When the (001) surface of TiNb2Si6 [C222] (19.7 Å film) is calculated with HSE06, the computed E_g is 0.00 eV.
We ran HSE06 on a (110)-oriented surface of intermetallic MnPd4Cu4 [I4/mmm, tetragonal] (11.1 Å thick layer) and found that its computed E_g is 0.00 eV.
We ran MGGAC on intermetallic LaPdCuSn2 [P2_1/m, monoclinic] and found that its computed E_g is 0.00 eV.
When germanium monosulfide (GeS) [P6_3mc, hexagonal] is calculated with rVV10 (remark: doubtful: the gap is so narrow that the bands may be crossed or inverted), the computed E_g is 0.06 eV. In the lab, GeS (Pnma) shows a band gap of 1.8 eV (300 K).
We ran TM on intermetallic SrLa4 [I4/mmm, tetragonal] and found that its computed E_g is 0.00 eV.
We ran TASK on a (100)-oriented surface of In3P2As [Pmn2_1, orthorhombic] (4.2 Å thick layer) and found that its computed E_g is 2.66 eV.
When a (010) film of Nb3MoRu2 (about 13 Å thick ({110} on the underlying cubic axes), with Rh for the outermost Ru) is calculated with HSE06, the computed E_g is 0.00 eV.
We ran rVV10 on a 2D sheet of plutonium tribromide (PuBr3) [Cmcm, orthorhombic] (1-layer-thick film) (remark: doubtful) and found that its computed E_g is 0.00 eV.